compound & space group & method & lattice constant a [Å] & lattice constant c [Å] & density [g/cm³] & mean distance to the nearest neighbour [Å] \\
\hline
HfTiIr4Zn2 & P4/mmm & r²SCAN & 4.362 & 6.191 & 15.87 & 2.658 \\